Calculated properties

crystal; symmetry; system; method; total (electronic + ionic) dielectric constant passed to AMSET; effective polar-optical-phonon (POP) energy [meV]
tetragonal AgZn2InTe4; I-42m; temperature: 900, bands: hse06, carriers: electrons, doping: 19; phonons at Γ and the response to a field (r2SCAN+rVV10); 11.2; 22
monoclinic As2Te2Se; P21/c; temperature: 600, bands: hse06, carriers: electrons, doping: 19; phonons at Γ and the response to a field (r2SCAN+D4); 16.5; 12
monoclinic CuBeGaSe3; Cm; -; phonons at Γ and the response to a field (r2SCAN); 10.0; 37
InTe; P63/mmc; temperature: 600, bands: hse06, carriers: holes, doping: 19; phonons at Γ and the response to a field (r2SCAN+rVV10); 10.4; 21